formula & space group & method & remark & result \\
\hline
ScZr2Ni & P4mm & r2SCAN & metallic, and in good metals electrons carry most of the heat & bulk-to-shear modulus ratio 2.42; compressional wave velocity 4.77 km s⁻¹; shear sound velocity 2.46 km s⁻¹; Debye velocity 2.76 km s⁻¹; characteristic Debye temperature Θ 303 K; minimum phonon thermal conductivity 0.74 W/m-K \\
CdI2-type GeI2 & P-3m1 & r2SCAN+rVV10 & - & modulus of rigidity (G) 10.6 GPa; modulus of elasticity 26.6 GPa; ν 0.26; volumetric mass density 5.09 g/cm³; bulk modulus −V(∂P/∂V) 17.2 GPa; universal anisotropy index (5G_V/G_R + K_V/K_R − 6) 1.6 \\
monoclinic RbSH & #11 & r2SCAN+rVV10 & - & slope of E_g versus pressure 145 meV/GPa; computed ∂E_g/∂(ln V) -2.10 eV; computed dE_g^dir/d ln V -2.10 eV; bulk modulus −V(∂P/∂V) 14.5 GPa \\
tetragonal BaLu2PdO5 & #127 & r2SCAN+SOC & - & SOC-induced valence-band spin splitting 0.00 meV; spin-splitting parameter α of the valence band 0.00 eV Å; magnitude of the conduction-band spin splitting 0.00 meV; CB spin-splitting coefficient α 0.00 eV Å \\